Within an optimally tuned hybrid (PBE-based, with a spin-orbit correction), SrO3 (space group Aea2, orthorhombic) is found to have a calculated excess of the least direct gap over the band gap, by the optimally tuned hybrid of 0.00 eV.
Within r²SCAN, K2NiF4-type K2MgF4 is found to have a calculated least direct gap of 7.66 eV.
Within derived from HSE06, and from the study of self-trapping (r²SCAN, with the carrier's self-interaction removed), with any spin-orbit correction, ordered MgSe0.875S0.125 (space group F-43m, cubic) is found to have a calculated band gap, with any spin-orbit shift, less the depth of the self-trapped hole's level of 2.91 eV.
Within r²SCAN+rVV10, BaGa2Se4 (space group Fddd, orthorhombic) is found to have a density of 4.91 g/cm³, an energy above competing phases of -26 meV/atom and a cohesive energy of 4.00 eV/atom. Experimentally, BaGa2Se4 (SrAl2Se4 type, Cccm) has a density of 4.78 g/cm³ (directly measured density).
SrAu11Sn (space group C2/m, monoclinic) was studied in r²SCAN, where its volume equals 20 Å³/atom.
Within r²SCAN, Fe11Co5 (space group P4/mmm, tetragonal) is found to have a density of 8.25 g/cm³, an energy above competing phases of 4 meV/atom, a cohesive energy of 4.84 eV/atom and a states at Fermi level of 0.39 per eV per atom.
Within PET-MAD, a (10-10)-oriented Sc2MoO6 surface (space group P321, trigonal) is found to have an adsorption energy of whole CH4 by a learned potential, which relaxed the structures of -0.29 eV.
Within r²SCAN+rVV10, CaMgSb (space group I4/mmm, tetragonal) is found to have a bulk modulus of 48 GPa.
RbNi2F6 (space group Fd-3m, cubic) was studied in r²SCAN, where its elongation of the equilibrium shape equals 1, its flatness of the equilibrium shape equals 1, its mean surface energy of the equilibrium shape equals 0.598 J/m², its formation energy of a 5 nm particle equals -2.314 eV per atom and its sphericity of the equilibrium shape equals 0.95.
Interstitial Na in Ta2W2O11 (space group R-3m) was studied in a hydrogen-like model (on r²SCAN+rVV10's band mass) (remark: a hydrogen-like estimate), where its defect's donor level, below the conduction-band bottom equals 0.02 eV and its defect's deepest level, from the nearer band edge equals 0.02 eV.
Zr5Ge2Sb2 (space group Cmcm, orthorhombic) was studied in r²SCAN, where its shear modulus equals 78 GPa and its Young's modulus equals 193 GPa.
Within vdW-DF3-opt2, Sc(SH)S (space group Cmc21) is found to have a volume of 19 Å³/atom.
HgSnBi2 (space group Pmmn) was studied in r²SCAN+rVV10, where its density equals 10.53 g/cm³, its energy above competing phases equals 95 meV/atom, its cohesive energy equals 2.23 eV/atom and its states at Fermi level equals 0.43 per eV per atom.
Within the study of a defect (r²SCAN, against HSE06's band edges), Ge in an interstitial position in protoenstatite (magnesium metasilicate) is found to have a defect's formation energy in mid-gap, under the growth that favours it of 4.26 eV and an interstitial's formation energy in mid-gap, from its element of 4.26 eV.
a (110)-oriented Zr4AlSi surface (space group I422, tetragonal) was studied in RPBE (remark: on the second side of (110), next to Zr), where its barrier to splitting adsorbed N2 in RPBE equals 1.00 eV, its transition-state energy for splitting N2 in RPBE equals -2.038 eV and its energy of N2's fragments side by side in RPBE equals -4.10 eV.
paulmooreite (Pb2As2O5) was studied in r²SCAN, where its density equals 6.69 g/cm³, its energy above competing phases equals -28 meV/atom and its cohesive energy equals 4.20 eV/atom. Experiment gives it a density of 6.95 g/cm³ (paulmooreite).
The (112) surface of HfNbGe (space group I4/mmm) was studied in PBEsol, where its work function equals 4.4 eV.
TcFe5Ga4 (space group Pmmm, orthorhombic) was studied in r²SCAN, where its magnetic moment equals 0.0 μB/atom.
a (107)-oriented Zr4Cu3 surface (space group I4/mmm, tetragonal) was studied in r²SCAN, where its surface energy equals 1.7 J/m2.
Within r²SCAN+rVV10, Mg3ZnSe4 (space group Pmn21) is found to have a formation energy of -1.3 eV/atom.
Within HSE06, SrGe(BO3)2 (space group R-3, rhombohedral) is found to have a calculated band gap of 6.5 eV.
LaAgTiO4 (space group P4/nmm, tetragonal) was studied in HSEsol, where its magnetic moment equals 0.0 μB/atom.
Within r²SCAN+rVV10, a (100)-oriented Dy3NSe3 surface (space group Pnma, orthorhombic) (remark: 4f levels left out) is found to have a semilocal electron affinity of 3.80 eV and a semilocal ionisation energy of 5.26 eV.
Within r²SCAN, a (110)-oriented theta-copper dialuminide surface is found to have an adsorption energy of H by r2SCAN of -0.297 eV, an adsorption energy of CO by r2SCAN of -0.61 eV and an adsorption energy of H less that of CO by r2SCAN of 0.31 eV.
The (112) surface of LaNiIn4 (space group Cmcm) was studied in RPBE, where its adsorption energy of H by RPBE equals -0.39 eV, its adsorption energy of NH2 by RPBE equals -0.46 eV and its adsorption energy of H less that of NH2 by RPBE equals 0.07 eV.
Within r²SCAN, Sn3Se4 (space group Pbam, orthorhombic) is found to have a bulk modulus of 14 GPa.
AgZn2BO4 (space group I-42m, tetragonal) was studied in DD-RSH-CAM with spin-orbit coupling, where its calculated excess of the least direct gap over the band gap by DD-RSH-CAM equals 1.07 eV.
Mn3C2 (space group R-3c, rhombohedral) (double counting: fixed, kelvin: 600) was studied in r²SCAN+DMFT at 600 K with a fixed double counting, paramagnetic, where its paramagnet's gap by DMFT equals 0.0 eV and its largest instantaneous local moment along one axis by DMFT equals 2.25 μB.
Within HSE06, MgGa2SnN4 (space group Pmn21) is found to have a calculated band gap of 2.6 eV.
Zr4NiP (space group I422) was studied in r²SCAN, where its magnetic moment equals 0.0 μB/atom.
Zr2Ni3Si4 (space group Cmce) was studied in r²SCAN, where its formation energy equals -0.8 eV/atom.
calcium fluorosilicate (CaSiF6) (space group R-3, rhombohedral) was studied in r²SCAN+rVV10, where its shear modulus equals 22 GPa and its Young's modulus equals 50 GPa.